Simulation summary

According to detailed balance with unit sticking on r²SCAN+rVV10//rev-vdW-DF2, CH₃CH₂CH₂CH₃ on Al-terminated Ni₂Al₃(101̄1) (remark: the same calculation in rev-vdW-DF2 missed its lab check on binding energies) has a log10 of the desorption rate constant in s⁻¹ (200 °C) of 11.4, a log10 of the desorption rate constant in s⁻¹ (300 °C) of 12.0 and a log10 of the desorption rate constant in s⁻¹ (400 °C) of 12.4.
According to detailed balance with unit sticking on RPBE//rev-vdW-DF2, H₂O at Al-terminated ZrAl₃(110) (D0₂₃ phase) (remark: the same calculation in rev-vdW-DF2 missed its lab check on binding energies) has a log10 of the desorption rate constant in s⁻¹ (200 °C) of 12.6, a log10 of the desorption rate constant in s⁻¹ (300 °C) of 13.0 and a log10 of the desorption rate constant in s⁻¹ (400 °C) of 13.2.
At the detailed balance with unit sticking on rev-vdW-DF2 level, Rh(CH₂CHCH₂)₃/Rh(111) (remark: this method missed its lab check on binding energies) shows a log10 of the desorption rate constant in s⁻¹ (200 °C) of -2.4, a log10 of the desorption rate constant in s⁻¹ (300 °C) of 1.1 and a log10 of the desorption rate constant in s⁻¹ (400 °C) of 3.5.